First-principles data

Q: What does PBEsol give for lithium strontium silver phosphide (LiSr2AgP2) [P-6m2]?
A: The B0 is 56 GPa.

Q: What does PBEsol give for TiZn7 [Fm-3m]?
A: The B0 is 96 GPa.

Task: estimate the EAM (force field) result for the Co-Pt-Cu compound Co5PtCu [I4mm].
Answer: B0 171 GPa

Q: What does r2SCAN give for AsCs2K2Mg4Sb3 [I4mm]?
A: The B0 is 20 GPa.

Task: estimate the HSE06 result for the Ti-Cd compound Ti5Cd3 [Cmmm].
Answer: B0 106 GPa

Task: estimate the PBEsol result for cesium gold antimonide (Cs2AuSb) [Cmcm].
Answer: B0 14 GPa

Q: What does PET-OMat-S (machine-learned potential) give for Fe6GaIn [P4/mmm]?
A: The B0 is 127 GPa.

Task: estimate the PBEsol result for Ir2Mg2TiZn2Zr [P-4m2].
Answer: B0 143 GPa

Task: estimate the PET-OMAD-S (machine-learned potential) result for AsC2CdNb4 [P-6m2].
Answer: B0 150 GPa

Task: estimate the SevenNet-l3i5 (machine-learned potential) result for PdCN2 [P63/mmc].
Answer: B0 127 GPa

Q: What does PET-OMat-S (machine-learned potential) give for gadolinium nickel lead germanide (Gd2Ni8PbGe) [Immm]?
A: The B0 is 125 GPa.

Q: What does SevenNet-l3i5 (machine-learned potential) give for TiCoSi [F-43m]?
A: The B0 is 191 GPa.